Mg3ZnSi2 in Pn-3m / r²SCAN+D4 / volume 19.8 Å³/atom
rhombohedral NbTa2C2 in R-3m / DFT-HSE06 / bulk modulus 290 GPa
trigonal YIn2S3 in P-3m1 / WC / formation energy -1.21 eV/atom
rhombohedral SrZn2Ga in R-3m / WC / density of states within about 0.2 eV of the Fermi level 0.522 states/eV per atom / mean Fermi velocity 6.135 10⁵ m/s
tetragonal ZnSiN2 in I-42d / DD-r²SCANH / computed smallest direct gap 5.399 eV
rhombohedral Ti3S in R-3c / vdW-DF2 / density of states within about 0.2 eV of the Fermi level 1.283 states/eV per atom
rhombohedral NbAgCo3Ni in R3m / BEEF-vdW (remark: doubtful) / volume 13.0 Å³/atom
cubic Cs2NaMoF6 in Fm-3m / revTPSS / net magnetic moment 0.30 μB/atom
Ag2HgGeSSe3 in Cm, -0.5% biaxial strain in the (001) plane / DFT-r2SCAN / lowest optical phonon at the zone centre (negative if imaginary) 17.66 cm⁻¹
tetragonal ZrNi6Al in P4/mmm, under 8 GPa / DFT-PBEsol (remark: without LO-TO splitting) / highest zone-center phonon frequency 361 cm-1
monoclinic La3Lu3Bi2O6 in Cm / DFT-r2SCAN / hole mass (harmonic mean over directions) 0.325 m_e / highest zone-centre vibration of the computed cell 502.4 cm⁻¹ / energy of mixing from La3BiO3 and Lu3BiO3 in the C2/m structure 38.85 meV/atom
cubic CoAl7 in Fm-3m, using the CoPd7 cell parameters / SOGGA (remark: without LO-TO splitting) / highest zone-center phonon frequency 439 cm-1